Computed values

When Cl6 Cs1 Mg2 Tl1 (space group P-6m2) is calculated with GGA-PBE (remark: doubtful: it includes the strain energy of another functional's geometry), the CsMgCl3–TlMgCl3 mixing energy (P63/mmc endmembers as reference) is 4.041 meV per atom.